At the r2SCAN level, SnZrO4 (space group C2/c) shows a frequency of the most intense IR-active phonon of 395 cm⁻¹, an integrated molar absorption coefficient of the strongest IR band of 880 km/mol, a total infrared absorption intensity of 5852 km/mol and a highest longitudinal-optic (LO) polar mode frequency of 728 cm⁻¹.
According to r2SCAN+rVV10 and r2SCAN, VCuK2S4 (space group Fddd) has a frequency of the most intense IR-active phonon of 470 cm⁻¹, an integrated molar absorption coefficient of the strongest IR band of 722 km/mol, a total infrared absorption intensity of 1564 km/mol and a highest longitudinal-optic (LO) polar mode frequency of 503 cm⁻¹.
At the r2SCAN+U and HSE06 level, VBaF6 (space group P-1) shows a frequency of the most intense IR-active phonon of 591 cm⁻¹, an integrated molar absorption coefficient of the strongest IR band of 824 km/mol, a total infrared absorption intensity of 2971 km/mol and a highest longitudinal-optic (LO) polar mode frequency of 716 cm⁻¹.
At the r2SCAN+rVV10 and r2SCAN level, Na2CdSnS4 (space group I-4) shows a frequency of the most intense IR-active phonon of 274 cm⁻¹, an integrated molar absorption coefficient of the strongest IR band of 736 km/mol, a total infrared absorption intensity of 2035 km/mol and a highest longitudinal-optic (LO) polar mode frequency of 382 cm⁻¹.
At the r2SCAN+U and HSE06 level, FeMnP4O12 (space group C2/c) shows a frequency of the most intense IR-active phonon of 992 cm⁻¹, an integrated molar absorption coefficient of the strongest IR band of 2217 km/mol, a total infrared absorption intensity of 13121 km/mol and a highest longitudinal-optic (LO) polar mode frequency of 1358 cm⁻¹.
According to r2SCAN+rVV10 and r2SCAN, P2S7 (space group P-1) has a frequency of the most intense IR-active phonon of 682 cm⁻¹, an integrated molar absorption coefficient of the strongest IR band of 743 km/mol, a total infrared absorption intensity of 2418 km/mol and a highest longitudinal-optic (LO) polar mode frequency of 707 cm⁻¹.
According to r2SCAN, Sc2ZnGeO6 (space group R3) has a frequency of the most intense IR-active phonon of 446 cm⁻¹, an integrated molar absorption coefficient of the strongest IR band of 2450 km/mol, a total infrared absorption intensity of 9410 km/mol and a highest longitudinal-optic (LO) polar mode frequency of 725 cm⁻¹.
According to r2SCAN+rVV10 and r2SCAN, AgBi5Se8 (space group F-43m) has a frequency of the most intense IR-active phonon of 153 cm⁻¹, an integrated molar absorption coefficient of the strongest IR band of 2243 km/mol, a total infrared absorption intensity of 4116 km/mol and a highest longitudinal-optic (LO) polar mode frequency of 183 cm⁻¹.